DFT results

InGaZnO4 in the amorphous state, Ga atom (bonded to 4 O; 3.01 Å from the defect) at an O vacancy (charge +2; the missing O was bonded to 2 In and 2 Zn; nearest metals Zn at 2.2 Å, In at 2.4 Å, In at 2.4 Å, Ga at 3.0 Å and Zn at 3.5 Å) by DFT (r2SCAN) (remark: not checked against measurements; a learned potential made the glass; includes a lasting rearrangement of the glass; without the cell's charged background, about 0.2 eV higher per unit of positive charge; with the core hole its sign may differ) -> initial-state contribution to the Ga 1s binding energy shift from the average over Ga atoms in the defect-free film 0.39 eV, initial-state chemical shift of the Ga 1s XPS binding energy from the same atom's defect-free value 0.20 eV
amorphous SiO2 surface with an OH density of 4.1 nm⁻², reaction O-H* + Mo(cht)(CO)3 → O-Mo(CO)3(cht·H)* (Mo(cht)(CO)3 = tricarbonyl(cycloheptatriene)molybdenum) at a full inhibitor layer of butylphosphonic acid (bound by BuPO3H2 + OH* → PC4H10O3* + H2O; 3.4 per nm²), less one molecule per cell,, supercell area of 1.45 nm² by r2SCAN+rVV10 (remark: one patch of a glass that a learned potential made; the slab has a lower form) -> Bader partial charge on the reacting O atom in the transition-state structure -1.51 e, Bader partial charge on the reacting H atom in the transition-state structure 0.38 e, Bader partial charge on the reacting Mo atom in the transition-state structure 1.55 e, Bader partial charge on the reacting C atom in the transition-state structure -0.25 e